Relaxed structures from a DFT study of an extra He atom in amorphous W2N

They can include metastable forms, forms that only their symmetry keeps from distorting, and reference structures, such as a clean host or a free molecule. Many lattices were held, and may come from another functional. Learned potentials proposed many of the starting structures, and made any amorphous part.

A cell of the glass with one added He atom (1 He, 36 N and 72 W atoms), relaxed in r2SCAN:
109
Lattice="11.146 -0.1408 -0.1651 -0.1446 11.2553 0.0448 -0.1724 0.0462 11.4868" pbc="T T T"
W 3.714 1.156 -0.043
N 1.003 5.716 0.151
W 6.71 1.215 0.368
W 1.341 7.537 0.526
W 7.224 8.383 0.464
W 10.291 8.972 0.586
W 3.8 4.144 0.681
W 4.362 7.723 0.683
W 6.455 5.725 1.001
N 3.297 5.994 1.29
W 5.347 10.342 1.317
W 8.432 3.696 1.397
W 9.517 0.711 1.468
N 3.31 11.073 1.501
W 8.856 6.672 1.726
N 0.971 9.252 1.726
N 0.5 0.95 1.861
W -0.005 2.943 1.983
W 5.812 3.212 1.953
N 7.064 9.725 2.071
W 1.622 5.212 2.196
W 2.886 9.393 2.447
W 4.599 1.084 2.702
N 4.238 7.86 2.786
W 4.469 5.865 2.928
W 8.912 9.483 2.94
W 6.366 7.943 2.95
W 7.32 0.535 3.171
W 10.099 4.94 3.198
W 0.266 7.731 3.187
W 0.297 10.601 3.16
N 1.483 3.241 3.313
W 7.14 5.169 3.518
W 8.823 2.622 3.704
N 5.323 4.093 3.829
W 3.248 3.535 4.004
N 0.824 5.843 3.952
W 8.76 7.121 4.298
N 0.768 0.906 4.449
N 3.18 9.992 4.383
N 4.088 1.707 4.526
N 5.856 8.988 4.664
W 6.149 2.392 4.771
W 4.985 10.724 4.816
W 2.579 6.098 4.917
W 10.049 0.211 4.978
W 0.458 2.764 5.138
N 10.062 3.851 5.063
W 1.725 8.773 5.075
W 7.648 9.852 5.221
W 10.389 8.87 5.537
W 2.117 0.014 5.593
W 10.948 5.919 5.601
W 6.311 7.223 5.687
W 8.258 4.534 5.83
W 5.152 4.824 5.813
N 3.015 7.701 6.071
W 8.226 1.546 6.278
W 3.904 2.093 6.564
N 3.888 11.196 6.6
W 2.282 4.361 6.77
W 8.669 7.258 6.868
N 5.329 8.405 7.025
W 6.016 0.053 7.22
N 9.65 5.428 7.169
N 0.713 3.132 7.299
W 6.359 2.956 7.4
W 4.126 6.758 7.449
W 1.471 7.307 7.426
W 0.598 10.232 7.535
W 10.492 1.66 7.73
N 9.968 8.711 7.668
W 8.665 10.282 7.663
W 6.76 5.589 8.122
W 8.752 3.659 8.328
W 0.166 4.955 8.372
N 2.094 9.327 8.369
W 3.207 0.121 8.48
W 4.263 4.207 8.525
W 6.457 8.335 8.511
N 10.497 11.085 8.55
N 6.956 10.386 8.823
N 8.143 6.998 8.885
W 2.083 2.416 8.989
W 7.655 1.146 9.16
N 0.328 6.972 9.183
W 3.577 8.595 9.271
W 5.005 1.811 9.352
W 9.943 7.853 9.536
W 2.188 6.01 9.607
N 0.056 2.321 9.882
N 9.981 4.466 9.888
N 2.028 0.492 10.101
W 5.327 10.361 10.127
W 5.291 6.204 10.161
N 3.726 4.969 10.343
W 9.641 10.793 10.347
W 6.64 3.702 10.35
W 8.484 5.642 10.528
N 5.571 8.244 10.507
N 2.648 7.801 10.748
W 9.312 2.624 10.765
N 8.338 0.632 11.136
W 0.647 3.918 11.123
N 2.34 2.836 11.157
He 1.952 9.9 11.221
N 8.847 7.6 11.297
W 0.597 1.03 11.35
N 5.053 2.668 11.358

A cell of the glass with one added He atom (1 He, 36 N and 72 W atoms), relaxed in r2SCAN:
109
Lattice="11.146 -0.1408 -0.1651 -0.1446 11.2553 0.0448 -0.1724 0.0462 11.4868" pbc="T T T"
N 0.993 5.763 0.185
W 6.75 1.217 0.313
W 7.27 8.275 0.469
W 1.301 7.602 0.576
W 10.283 9.012 0.553
W 3.793 4.084 0.707
W 4.278 7.649 0.831
W 6.408 5.803 0.993
W 5.397 10.311 1.195
W 8.446 3.772 1.335
N 3.245 5.908 1.312
N 3.341 10.958 1.343
W 9.524 0.686 1.427
W 8.888 6.6 1.738
N 0.968 9.294 1.745
N 0.511 0.956 1.828
W 5.886 3.155 1.949
W -0.056 2.939 1.962
N 7.058 9.676 2.025
W 1.576 5.176 2.22
W 2.897 9.392 2.483
W 4.585 0.985 2.634
W 4.456 5.757 2.942
N 4.179 7.772 2.922
W 8.888 9.428 2.853
W 6.263 7.992 2.989
W 7.251 0.409 3.104
W 0.306 10.613 3.149
W 0.237 7.732 3.172
N 1.431 3.225 3.314
W 10.079 4.909 3.316
W 7.113 5.128 3.521
W 8.702 2.544 3.582
N 5.315 4.007 3.82
W 3.199 3.484 3.983
N 0.821 5.855 3.987
W 8.764 7.113 4.294
N 0.731 0.905 4.443
N 3.145 9.972 4.435
N 4.055 1.657 4.452
W 6.12 2.3 4.747
W 9.973 0.192 4.821
W 2.631 6.152 4.908
W 4.959 10.639 4.88
N 9.839 3.599 5.027
W 0.369 2.751 5.111
W 1.706 8.746 5.098
N 5.74 8.861 5.086
W 7.65 9.743 5.173
W 6.378 6.971 5.508
W 10.386 8.906 5.498
W 2.066 0.003 5.606
W 8.29 4.574 5.842
W 5.107 4.748 5.802
W -0.063 6.224 5.808
N 3.093 7.739 6.091
W 8.334 1.662 6.221
N 3.962 -0.006 6.53
W 3.876 2.111 6.519
W 2.234 4.309 6.653
W 8.647 7.281 6.894
W 6.029 0.312 7.088
N 9.8 5.41 7.071
N 0.712 3.12 7.289
W 6.074 8.893 7.325
W 6.394 3.053 7.41
W 4.173 6.737 7.423
W 1.609 7.385 7.536
N 9.944 8.774 7.608
W 0.681 10.141 7.573
W 8.691 10.405 7.58
W 10.509 1.676 7.757
W 6.725 5.696 8.084
W 8.819 3.737 8.329
W 0.329 5.045 8.354
N 2.255 9.329 8.395
W 3.282 0.061 8.469
W 4.143 4.192 8.514
N 10.541 11.077 8.486
N 6.951 10.435 8.618
N 5.599 7.506 8.757
N 8.405 6.74 8.856
W 2.077 2.354 8.958
W 7.715 1.256 9.089
N 0.341 7.036 9.227
W 4.995 1.891 9.334
W 3.76 8.579 9.355
W 9.925 7.89 9.461
W 2.232 6.243 9.841
He 7.336 8.564 9.816
N 0.102 2.315 9.883
N 10.075 4.477 9.854
W 5.441 10.596 9.9
N 2.073 0.386 10.122
W 5.155 6.125 10.189
W 6.635 3.801 10.285
N 3.588 4.874 10.348
W 9.661 10.814 10.278
W 8.504 5.587 10.551
W 9.378 2.66 10.746
N 2.567 8.103 10.867
N 8.381 0.694 11.056
W 0.68 3.953 11.129
N 5.172 8.99 11.11
N 2.302 2.77 11.177
W 0.64 1 11.327
N 8.916 7.575 11.306
W 3.547 1.214 11.427
N 5.096 2.702 11.368

A cell of the glass after its guest was taken out (36 N and 72 W atoms), relaxed in r2SCAN:
108
Lattice="11.146 -0.1408 -0.1651 -0.1446 11.2553 0.0448 -0.1724 0.0462 11.4868" pbc="T T T"
N 0.987 5.761 0.186
W 6.748 1.215 0.311
W 7.247 8.279 0.421
W 1.286 7.6 0.574
W 10.282 9.018 0.561
W 3.793 4.088 0.702
W 4.279 7.642 0.827
W 6.408 5.804 0.99
W 5.401 10.309 1.198
W 8.447 3.775 1.33
N 3.239 5.909 1.314
N 3.344 10.956 1.343
W 9.524 0.69 1.428
W 8.889 6.605 1.732
N 0.97 9.299 1.742
N 0.512 0.959 1.827
W 5.882 3.155 1.947
W -0.054 2.942 1.962
N 7.067 9.675 2.014
W 1.577 5.175 2.224
W 2.899 9.392 2.483
W 4.585 0.983 2.636
W 4.452 5.753 2.943
N 4.183 7.77 2.916
W 8.886 9.433 2.857
W 6.27 7.994 2.964
W 7.252 0.413 3.094
W 0.307 10.614 3.147
W 0.242 7.733 3.173
N 1.43 3.226 3.319
W 10.082 4.914 3.312
W 7.116 5.125 3.517
W 8.707 2.549 3.585
N 5.313 4.003 3.82
W 3.198 3.481 3.99
N 0.822 5.855 3.992
W 8.761 7.113 4.286
N 0.733 0.905 4.446
N 3.15 9.97 4.436
N 4.059 1.653 4.456
W 6.124 2.302 4.747
W 9.977 0.189 4.829
W 2.63 6.151 4.915
W 4.964 10.64 4.876
N 9.847 3.608 5.03
W 0.372 2.75 5.119
W 1.713 8.743 5.101
N 5.745 8.863 5.079
W 7.653 9.745 5.175
W 6.369 6.97 5.494
W 10.392 8.899 5.494
W 2.074 0.002 5.606
W 8.29 4.582 5.841
W 5.109 4.745 5.802
W -0.071 6.23 5.806
N 3.096 7.739 6.099
W 8.337 1.661 6.222
N 3.972 -0.016 6.535
W 3.883 2.103 6.523
W 2.235 4.309 6.662
W 8.635 7.299 6.892
W 6.04 0.292 7.095
N 9.791 5.424 7.078
N 0.711 3.122 7.291
W 6.096 8.874 7.34
W 6.396 3.045 7.408
W 4.181 6.741 7.435
W 1.61 7.383 7.544
N 9.961 8.769 7.597
W 0.682 10.145 7.569
W 8.703 10.387 7.584
W 10.51 1.676 7.757
W 6.723 5.699 8.081
W 8.815 3.741 8.326
W 0.319 5.057 8.361
N 2.253 9.327 8.394
W 3.288 0.06 8.474
W 4.15 4.188 8.512
N 10.545 11.076 8.491
N 6.979 10.404 8.633
N 5.621 7.515 8.779
N 8.367 6.777 8.863
W 2.08 2.35 8.96
W 7.717 1.25 9.087
N 0.316 7.051 9.22
W 5.003 1.875 9.334
W 3.749 8.578 9.359
W 9.884 7.91 9.465
W 2.222 6.24 9.847
N 0.101 2.316 9.882
N 10.066 4.486 9.854
W 5.473 10.568 9.902
N 2.076 0.382 10.126
W 5.156 6.129 10.188
W 6.634 3.797 10.284
N 3.587 4.874 10.341
W 9.651 10.809 10.279
W 8.49 5.595 10.545
W 9.374 2.665 10.745
N 2.558 8.097 10.869
N 8.382 0.699 11.056
W 0.679 3.951 11.127
N 5.153 8.99 11.107
N 2.304 2.769 11.176
W 0.637 0.997 11.326
N 8.894 7.589 11.304
W 3.547 1.211 11.425
N 5.095 2.7 11.365

A cell of the glass with one added He atom (1 He, 36 N and 72 W atoms), relaxed in r2SCAN:
109
Lattice="11.2979 0.0015 0.185 0.0006 11.2636 0.0506 0.1836 0.0491 11.0177" pbc="T T T"
W 3.075 0.77 0.159
N 3.485 10.039 0.177
N 7.269 0.589 0.505
N 7.154 7.84 0.581
W 6.756 9.833 0.573
W 10.66 4.348 0.684
N 1.989 8.031 0.692
N 7.219 3.126 0.759
W 3.458 5.361 0.95
W 10.965 1.212 1.118
N 1.295 5.17 1.101
W 8.557 6.461 1.149
W 0.261 7.051 1.166
W 1.62 9.898 1.332
W 1.681 3.098 1.436
W 5.923 4.555 1.539
W 5.736 1.527 1.556
N 8.517 9.832 1.69
W 5.604 7.39 1.778
W 4.453 9.932 2.018
N 11.072 10.632 2.013
W 8.177 0.482 2.283
W 8.382 4.017 2.314
N 9.379 2.053 2.542
W 2.925 7.735 2.581
W 10.173 8.863 2.613
N 0.782 1.692 2.694
W 3.026 0.883 2.76
W 3.879 3.317 2.944
N 8.645 7.546 3.097
W 1.722 5.331 3.21
W 10.182 5.942 3.326
N 6.781 1.586 3.413
W 10.675 3.315 3.482
W 7.222 6.205 3.644
W 7.574 9.347 3.611
W 0.538 11.06 3.61
W 4.532 5.754 3.659
W 5.457 0.139 3.913
W 0.745 7.989 4.144
N 8.813 11.055 4.251
W 6.198 3.332 4.363
W 8.524 1.953 4.519
W 1.511 2.623 4.516
W 5.137 8.349 4.49
W 2.828 9.801 4.468
N 2.165 0.638 4.716
W 8.573 4.577 5.223
W 9.424 7.515 5.205
N 6.357 9.951 5.173
W 0.3 5.218 5.402
W 2.863 6.949 5.423
N 0.848 9.763 5.377
W 10.043 10.041 5.41
W 3.322 4.295 5.468
W 3.791 1.605 5.605
N 7.682 6.604 5.993
W 5.714 5.895 6.108
W 10.611 2.728 6.236
N 6.791 4.089 6.276
W 0.802 0.474 6.434
N 8.833 1.581 6.415
W 4.631 10.43 6.397
He 7.017 0.394 6.529
W 7.195 8.552 6.508
N 8.713 9.981 7.023
N 9.514 4.307 7.089
W 1.97 9.196 7.079
N 4.978 1.192 7.266
W 5.193 3.352 7.275
N 2.738 7.303 7.448
W 1.694 3.322 7.466
W 9.18 6.264 7.578
W 0.769 6.602 7.598
W 4.713 7.857 7.589
W 9.704 0.343 7.705
W 8.055 3.002 7.653
N 5.881 9.598 7.769
W 3.41 5.393 7.984
W 10.165 8.715 8.028
W 3.161 0.774 8.221
N 1.216 1.315 8.171
N 7.529 5.761 8.694
W 7.65 9.977 8.816
N 7.932 1.28 8.889
W 10.502 3.978 8.893
N 2.311 10.052 8.859
N 6.542 3.46 8.962
W 5.836 1.462 9.13
W 4.446 10.001 9.223
W 5.632 5.471 9.316
N 9.745 10.376 9.399
W 0.466 10.874 9.353
N 5.632 7.454 9.462
W 7.763 7.623 9.63
W 3.626 3.259 9.807
W 1.241 8.402 9.834
W 1.14 2.267 9.926
N 6.127 10.781 9.947
W 1.565 5.147 9.96
N 3.182 6.364 10.017
W 10.402 6.576 10.03
W 8.102 4.578 10.296
W 8.624 2.009 10.607
N 10.497 2.644 10.638
N 4.934 1.849 10.793
W 4.052 7.981 10.781
N 4.96 4.421 10.856
W 9.913 9.027 10.875

A cell of the glass with one added He atom (1 He, 36 N and 72 W atoms), relaxed in r2SCAN:
109
Lattice="11.3429 0.0958 0.1849 0.0939 11.2047 -0.1757 0.1806 -0.1729 11.2109" pbc="T T T"
W 5.335 9.302 0.122
N 9.069 7.553 0.153
W 10.526 6.117 0.288
W 7.605 6.142 0.448
W 10.311 3.009 0.541
W 0.801 8.795 0.495
W 11.056 0.313 0.596
W 1.763 2.02 0.632
W 2.119 6.343 0.626
W 3.596 3.96 0.825
W 4.94 6.527 0.84
N 10.43 9.644 1.119
N 7.199 9.493 1.303
N 8.95 0.472 1.441
W 4.75 1.197 1.351
W 7.61 2.061 1.513
N 4.022 10.486 1.479
W 0.944 4.365 1.873
W 8.793 8.358 1.921
W 3.324 8.528 1.925
N 1.542 7.777 2.084
N 9.325 2.932 2.333
W 9.196 5.049 2.293
W 2.119 11.128 2.273
W 6.081 4.433 2.578
W 6.321 8.148 2.714
W 7.614 10.925 2.725
W 11.216 6.928 2.812
N 5.256 6.323 2.903
W 10.543 10.579 2.854
W 11.367 2.252 3.09
W 3.045 2.626 3.059
W 3.302 5.435 3.055
N 10.008 8.469 3.498
N 1.205 5.647 3.585
N 0.798 10.122 3.605
W 4.722 10.25 3.567
W 5.639 1.676 3.733
N 7.781 5.195 3.753
N 1.734 1.342 3.936
W 8.163 3.117 4.085
N 9.113 10.961 4.212
W 8.892 6.892 4.349
N 6.405 11.18 4.29
N 6.165 3.485 4.458
N 2.729 4.044 4.528
He 0.479 7.85 4.505
W 10.897 4.933 4.64
W 4.32 7.326 4.605
N 5.729 8.751 4.632
W 2.221 9.499 4.667
N 10.364 2.993 4.751
W 3.147 0.551 5.315
W 1.081 2.86 5.338
N 2.526 7.657 5.3
W 9.025 9.324 5.426
W 9.837 1.22 5.496
W 4.425 3.658 5.48
W 6.756 5.191 5.491
W 2.237 5.651 5.725
N 8.043 2.051 5.779
N 9.985 7.54 5.899
W 6.67 7.717 6.135
W 5.827 10.549 6.226
N 0.242 1.324 6.336
N 2.982 2.389 6.325
N 9.956 5.077 6.444
N 7.841 10.508 6.49
N 10.454 10.288 6.74
W 8.592 3.621 6.912
W 1.08 10.813 6.884
W 4.577 6.008 7.045
W 4.692 1.589 7.208
N 1.007 6.68 7.199
W 8.811 6.588 7.328
W 2.521 8.144 7.293
W 11.024 8.405 7.302
W 0.221 4.706 7.37
W 7.646 1.108 7.555
W 2.925 3.653 7.907
W 3.439 10.64 7.976
W 10.512 2.166 8.07
W 7.786 9.369 8.146
N 7.794 4.971 8.204
W 6.14 3.645 8.253
N 0.963 3.067 8.404
W 5.194 8.773 8.392
W 10.064 10.835 8.817
N 4.602 6.886 8.9
W 6.635 6.407 9.024
W 1.105 6.808 9.296
W 1.136 9.582 9.302
W 1.285 1.192 9.392
W 5.886 0.47 9.452
W 9.774 7.807 9.477
W 4.06 5.143 9.75
N 6.454 9.746 9.664
W 8.825 4.512 9.812
W 3.902 2.185 9.877
N 8.959 9.57 9.927
W 8.283 1.92 9.999
N 10.356 1.411 10.143
W 1.398 4.114 10.181
W 3.345 7.981 10.185
N 10.731 4.259 10.369
N 6.489 7.336 10.836
W 3.066 10.692 10.796
W 6.24 3.654 11.012
W 7.813 10.764 11.059

A cell of the glass after its guest was taken out (36 N and 72 W atoms), relaxed in r2SCAN:
108
Lattice="11.3429 0.0958 0.1849 0.0939 11.2047 -0.1757 0.1806 -0.1729 11.2109" pbc="T T T"
W 5.345 9.301 0.117
N 9.077 7.558 0.166
W 10.533 6.125 0.311
W 7.611 6.148 0.45
W 10.313 3.013 0.538
W 0.814 8.809 0.5
W 11.064 0.312 0.575
W 1.765 2.02 0.629
W 2.123 6.351 0.638
W 3.602 3.964 0.827
W 4.947 6.528 0.844
N 10.436 9.642 1.117
N 7.203 9.483 1.314
W 4.752 1.199 1.353
N 8.944 0.472 1.455
W 7.608 2.057 1.516
N 4.029 10.49 1.484
W 0.95 4.368 1.875
W 8.809 8.355 1.942
W 3.331 8.534 1.923
N 1.548 7.802 2.111
N 9.324 2.933 2.332
W 9.2 5.047 2.302
W 2.115 11.128 2.274
W 6.091 4.446 2.576
W 6.325 8.144 2.734
W 7.607 10.914 2.731
W 11.233 6.951 2.831
W 10.512 10.608 2.829
N 5.252 6.331 2.916
W 11.366 2.258 3.085
W 3.048 2.617 3.053
W 3.315 5.441 3.058
N 10.06 8.483 3.519
N 1.212 5.648 3.59
N 0.762 10.137 3.586
W 4.7 10.245 3.586
W 5.639 1.68 3.74
N 7.786 5.197 3.762
N 1.732 1.339 3.934
W 8.161 3.117 4.089
N 9.106 10.972 4.216
W 8.892 6.901 4.344
N 6.392 11.177 4.288
N 6.162 3.491 4.456
N 2.734 4.038 4.523
W 10.901 4.948 4.649
W 4.244 7.37 4.601
N 5.703 8.753 4.646
N 10.367 3.005 4.745
W 2.146 9.472 4.651
W 3.128 0.532 5.324
W 1.08 2.857 5.332
N 2.403 7.633 5.256
W 9.056 9.32 5.415
W 9.838 1.23 5.491
W 4.424 3.656 5.482
W 6.76 5.19 5.498
W 2.2 5.644 5.706
N 8.039 2.049 5.781
N 10.027 7.521 5.876
W 6.676 7.718 6.111
W 5.824 10.553 6.23
N 0.243 1.32 6.333
N 2.979 2.382 6.319
N 9.957 5.061 6.455
N 7.839 10.48 6.475
N 10.462 10.279 6.748
W 8.583 3.617 6.918
W 1.085 10.805 6.879
W 4.571 6.029 7.02
W 4.69 1.587 7.204
N 1.013 6.669 7.221
W 8.82 6.58 7.318
W 2.518 8.129 7.27
W 11.027 8.394 7.294
W 0.223 4.702 7.379
W 7.665 1.088 7.552
W 2.93 3.648 7.907
W 3.44 10.644 7.986
W 10.518 2.159 8.068
W 7.79 9.355 8.139
N 7.797 4.973 8.209
W 6.137 3.647 8.258
N 0.968 3.067 8.409
W 5.196 8.775 8.38
W 10.065 10.831 8.819
N 4.603 6.887 8.883
W 6.636 6.409 9.016
W 1.115 6.818 9.305
W 1.146 9.575 9.299
W 5.895 0.468 9.445
W 1.297 1.197 9.386
W 9.772 7.796 9.479
W 4.062 5.149 9.745
N 6.46 9.744 9.657
W 8.831 4.519 9.818
W 3.906 2.183 9.879
N 8.959 9.562 9.923
W 8.287 1.92 9.998
N 10.358 1.409 10.141
W 1.405 4.12 10.186
W 3.357 7.974 10.185
N 10.739 4.27 10.377
N 6.494 7.337 10.83
W 3.075 10.688 10.799
W 6.242 3.653 11.017
W 7.817 10.755 11.061
